First-principles data

Task: estimate the r²SCAN result for Pd2PtB2 (C2).
Answer: mean separation ⟨d⟩ between platinum and its 4 closest neighbors 2.141 Å and mean separation ⟨d⟩ between palladium and its 4 closest neighbors 2.208 Å